DFT results

DFT-r2SCAN gives Br at the W position in WAlO4 (#65) (sublattice concentration 1/4) a lattice parameter a of 6.315 Å, a cell parameter along the b axis of 6.675 Å, a unit-cell edge length c of 3.011 Å, a doped-site bond distance d_avg, averaged over the 6 nearest neighbours of 2.327 Å and a relative change in volume per atom of 6.863 %. DFT-r2SCAN gives MgPt6Sn (#123) a lattice parameter a of 3.972 Å and a unit-cell edge length c of 7.970 Å.